First-principles data

Task: estimate the PBEsol result for wurtzite AlN doped with B (8.33% of all cation sites), with the dopants filling adjacent c-planes in sequence (relaxed lattice, Al44B4N48 simulation cell).
Answer: ε_11^S (static, ⊥ c) 8.84 and static dielectric constant along c at fixed strain 10.02

Q: What does HSE06-D3(BJ)//r2SCAN+rVV10 give for the etch step (*Si)3SiH + NH3(g) → (*Si)2SiH(NH2) + *SiH (NH3 breaking the Si-Si back bond) on Si(111), with one H on each top Si atom (1.15 nm² cell) (remark: not checked against measurements)?
A: The adsorption energy before reaction (negative if bound) is -0.13 eV, the product energy with respect to the separated reactants is 0.68 eV and the ΔE (separated reactants → product, best site) is 0.59 eV.

Task: estimate the ωB97X-D3(BJ) result for an intermediate of the gas-phase ligand exchange Ir(CH2CHCHCH2)Cp + AlH3 → IrH(CH2CHCHCH2) + AlH2Cp (singlet, both breaking and forming bonds present).
Answer: length of the Ir–C bond that is cleaved in the reaction 2.30 angstrom, Mayer bond order of the reaction's scissile Ir–C bond 0.84, length of the Al–H bond that is cleaved in the reaction 1.86 angstrom, Mayer bond order of the reaction's scissile Al–H bond 0.44, iridium–hydrogen distance for the bond that the reaction forms 1.71 angstrom and MBO(Ir–H) for the bond formed during the reaction 0.48

Q: What does rev-vdW-DF2 give for NH3(ads) on Ir(111) with an initial acetylacetonate coverage of 3.1 per nm² (1.61 nm² cell, acac: acetylacetonate) (remark: this method missed its lab check on clean surfaces; the layer rearranges into a higher form than its reference, and a lower one may exist; the layer has a lower arrangement that the search missed; the search may have missed a lower arrangement of the layer; the clean surface's cell may differ in width)?
A: The adsorption energy difference from the bare surface (positive if weaker) is 0.47 eV.

Task: estimate the r2SCAN+rVV10 result for a substrate-free ZrO2 film 5 cation layers thick, cut parallel to the (011) plane of the antipolar Pbca crystal (bare slab, Miller indices for a 10.1 × 5.3 × 5.1 Å cell) (remark: not checked against measurements).
Answer: cation-plane spacing d(1–2), numbered from the outermost plane, mean of top and bottom 1.651 angstrom and cation-plane spacing d(2–3), numbered from the outermost plane, mean of top and bottom 1.910 angstrom

Task: estimate the PBEsol ΔSCF on r2SCAN+rVV10 geometries result for a B atom (in B2H6; bonded to 4 H) of reacted B2H6 (rearranged) on bare Ge(100), with buckled dimers (p(2×2)) (coverage 0.78 per nm²) (remark: not checked against measurements; other products may be lower).
Answer: B 1s binding energy minus that of B bonded to 4 H and B in gaseous B2H6 -3.19 eV

Q: What does r2SCAN on HSE06 geometries give for the Ge–H complex (Ge_Al–H_i) in α-alumina (spin-1/2 center with charge +1 and roughly C1 symmetry) (remark: this charge is never the stable one)?
A: The N↑ − N↓ summed over all Al atoms is 0.02 electrons, the N↑ − N↓ summed over all Ge atoms is 0.42 electrons, the N↑ − N↓ summed over all H atoms is 0.01 electrons and the N↑ − N↓ summed over all O atoms is 0.55 electrons.

Q: What does r2SCAN+rVV10 give for tetragonal (P42/nmc) HfO2 with Ti on 6.25% of the cation sites (clamped to the polar phase's (001) plane at 0% biaxial strain, in its own lowest orientation, one quasi-random Hf30Ti2O64 cell) (remark: this method missed its lab check; the tetragonal cell is distorted, and is tetragonal only on average)?
A: The average low-frequency dielectric constant at constant strain is 32.8, the zero-frequency out-of-plane permittivity, strain-clamped, with in-plane fourfold axis is 41.6, the lowest eigenvalue of the clamped static dielectric tensor is 18.4, the middle principal static relative permittivity at fixed strain is 38.3 and the highest principal static relative permittivity at constant strain is 41.9.

Q: What does PBE0-D3(BJ)//ωB97X-D3(BJ) give for the gas-phase ion-pair dissociation e⁻ + TaH2F3 → TaH2F2⁺ + F⁻ + e⁻ (remark: not checked against measurements)?
A: The thermodynamic energy threshold E_thr at 0 K is 10.51 eV.

Task: estimate the r2SCAN+rVV10 result for an In-for-Sb substitution (In_Sb) in antimonselite (antimony selenide) (Wyckoff 4c, CN = 5 (Se), d_avg = 2.84 Å) (remark: this charge state isn't settled).
Answer: Bader charge on In for defect charge state q = -2 0.71 e

Q: What does rev-vdW-DF2 give for the cleavage of adsorbed SiIOCH(CH2N(CH3)2)(CH3) into surface-bound 1-dimethylamino-2-propoxide and SiI on the silicon-terminated (111) face of NiSi2 (dmap: 1-dimethylamino-2-propoxide)?
A: The TS O···Si distance (bond cleavage) is 2.43 angstrom, the imaginary frequency of the transition state (magnitude, rigid slab) is 119 cm-1, the transition-state net Bader charge of the adsorbate is -0.79 e and the zero-point energy correction to the forward activation energy is -0.02 eV.

Q: What does HSE06 on r2SCAN geometries give for an O atom (bonded to 3 Ga at 1.83 to 1.95 Å) in a-InGaO (In:Ga = 1:2) (defect-free, melt-quenched sample 2) (remark: such values missed their lab check; a learned potential made the glass)?
A: The C_Q(¹⁷O) is 6.23 MHz.

Task: estimate the r2SCAN result for the (110) facet of PtAl2 (platinum dialuminide) (#225) (CaF2-type, Al site 2.03 Å beneath the outermost atom of a 16.7 Å slab, each surface terminated by Pt and Al, cut across a 2.09 Å interplanar gap, relaxed in a 1×1 surface unit cell).
Answer: atomic displacement along the outward surface normal from the bulk-truncated position -0.01 angstrom, in-plane displacement from the bulk position 0.02 angstrom, partial charge from Bader analysis 1.97 e and nearest Al–Pt separation 2.498 angstrom

Q: What does PBEsol ΔSCF on r2SCAN+rVV10 geometries give for a surface Al atom (bonded to 6 Ru and 3 Al, and to C and S of the adsorbate; 0.2 Å below the adsorbate-free surface's top heavy atom) beside reacted thiophene (rearranged) on pristine RuAl (110) facet (adsorbed at an areal density of 1.00/nm²) (remark: its lab check passed, but had no case like this; other products may be lower)?
A: The ΔE_B(Al 2p3/2) relative to the substrate line is 0.51 eV.

Q: What does LAK ΔSCF on r2SCAN geometries give for the mean line of the regular Al atoms 3 to 5.5 Å from the metal in the amorphous Al2O3 in a stack of amorphous Al2O3 between W(110) electrodes with 6.2 more O per nm² (remark: one small model of the interface; the stack has a lower, rebuilt form; the oxide's binding energies are probably too high)?
A: The Al 2p XPS peak position in binding energy (E_F = 0, calibrated to one measured peak) is 75.54 eV.

Q: What does ωB97M-V//ωB97X-D3(BJ) give for the dissociation of SnF(OH)2⁻ into Sn(OH)2⁻ and F in the gas phase (remark: not checked against measurements)?
A: The ΔE_diss(0 K) is 5.71 eV.